Task: estimate the r2SCAN meta-GGA result for lutetium copper oxide (LuCuO2) in P63/mmc (-1.5% isotropic strain within the (10-10) plane).
Answer: lattice constant c 11.21 Å, density 7.899 g/cm³, mean distance to the nearest neighbour 1.900 Å, shortest distance from Lu to its first shell of neighbours 2.212 Å, longest distance from Lu to its first shell of neighbours 2.231 Å and strain normal to the (10-10) plane 1.291 %

Task: estimate the r2SCAN meta-GGA result for lanthanum gold zinc silicide (LaAuZn2Si) in Imm2 (fixed LaAuZn2Ge cell).
Answer: mean distance to the nearest neighbour 2.674 Å and mean distance from the Si site to its 5 nearest neighbours 2.551 Å

Task: estimate the MS-PBEl result for Cd4Bi6O13 in Amm2 (on the lattice of Ca4Bi6O13).
Answer: calculated band gap 2.0 eV

Q: What does r2SCAN meta-GGA give for SrCaTiPtO6 in I-4?
A: The calculated band gap is 1.3 eV.

Task: estimate the HSE06 hybrid DFT result for KCu3Se2 in P-3m1 (on the lattice of RbCu3Se2).
Answer: calculated band gap 2.7 eV

Task: estimate the DFT (PBEsol) result for yttrium titanium indium carbide (YTi2InC) in P4/mmm.
Answer: density of states within about 0.2 eV of the Fermi level 0.818 states/eV per atom, shear modulus (Hill average) 85.57 GPa, Young's modulus (Hill average) 208.8 GPa, elastic constant C11 264.5 GPa, elastic constant C12 85.92 GPa and elastic constant C13 40.49 GPa

Q: What does HSE06+D3(BJ) give for BiInSb2S6 in Cm (external pressure of 4 GPa)?
A: The volume is 22 Å³ per atom.

Q: What does r2SCAN+D3(BJ)-ATM give for gallium silicide (Ga6Si5) in R-3c?
A: The calculated band gap is 0.5 eV.